* oxygen vacancy in amorphous indium–gallium–zinc oxide (In:Ga:Zn atomic ratio 1:4:1), simulation cell of 174 atoms, sample ID 1: HISS (remark: a learned potential made the glass; not checked against measurements; corrected for the glass's own relaxation; a lower path may be missing) macroscopic migration barrier, highest saddle on the easiest long-range path minus deepest-site energy, q = +2 2.42 eV
* oxygen vacancy in amorphous Ga–Zn–O (Ga:Zn = 5:1), mean over samples: r2SCAN (remark: a learned potential made the glass; not checked against measurements) macroscopic migration barrier, highest saddle on the easiest long-range path minus deepest-site energy, q = +2 1.63 eV